DFT results

According to r2SCAN+rVV10, TiWSSe3 [P3m1] has a DOS within ~0.2 eV of E_F of 0.308 states/eV per atom. According to DFT (PBEsol), monoclinic SSn₄Sr₂Te₅ [C2/m] (remark: doubtful: the cell and its end members may not have kept one structure) has a mixing energy relative to SrSn₂Te₃ and SrSn₂S₃ in the Immm structure of 13.52 meV per atom. At the BLYP level, tetragonal Br₂F₂KTi [P4/mmm] shows a magnetic moment of 0.17 Bohr magnetons per atom. According to r2SCANh+SOC, Tl2ZnSiTe4 [I-42m] has a calculated VBM–CBM gap of 0.86 eV. According to optPBE-vdW, orthorhombic PSeSn [Immm] has a V/N of 29.5 Å³/atom. According to OFR2, Li2InAsS4 [I-42m] has a V/N of 21.0 Å³/atom. According to PBEsol+SOC, rhombohedral As₂HgK₂Na₂ [R-3m] (remark: without LO-TO splitting) has a highest optical phonon frequency at Γ of 240 cm⁻¹. At the PET-MAD-S 1.6 (machine-learned potential) level, MgAl2GeN4 [I-42m] shows a VRH shear modulus G of 115.0 GPa, an E_Hill of 285.4 GPa, an elastic tensor component C11 of 276.7 GPa, an elastic tensor component C12 of 127.3 GPa, an elastic tensor component C13 of 145.7 GPa and an elastic tensor component C33 of 259.9 GPa. According to DFT (PBEsol), cubic Bi₂Pd [Fm-3m] (remark: without LO-TO splitting) has a highest optical phonon frequency at Γ of 115 cm⁻¹. According to SevenNet-0 (machine-learned potential), B19 NbPt (uniaxially strained by -0.8% along [001]) has a V/N of 16.6 Å³/atom. At the HSE06 hybrid DFT level, cubic NiP₄Rh₃Ru₄ [P-43m] shows a B_0 of 264 GPa. According to r2SCAN meta-GGA, orthorhombic Al₃AsBP₃ [Pmm2] (+1.5% biaxial (001) strain at constant perpendicular cell length) (remark: doubtful) has a direction-averaged optical dielectric constant of 8.578 and a long-wavelength refractive index n_∞ averaged over polarisation directions of 2.929. At the r2SCAN meta-GGA level, orthorhombic EuFMnSb [Pmmn] (P = 1.5 GPa) (remark: doubtful: the gap is so narrow that the bands may be crossed or inverted) shows a calculated VBM–CBM gap of 0.13 eV. At the HISS level, cubic O₄W₂Zn [Fd-3m] (-1.5% biaxial strain parallel to (111)) shows a DOS within ~0.4 eV of E_F of 0.284 states/eV per atom, a strain energy per atom of 1.947 meV per atom and an avg. in-plane stress (+ = tension) of -1.879 GPa. According to HSE06 hybrid DFT, rhombohedral Cd₃Hg₂S₄Se [R3m] has a ΔE_f of -0.56 eV/atom. At the HSE06 hybrid DFT level, WMoRhRu [Pmmm] shows a B_0 of 326 GPa.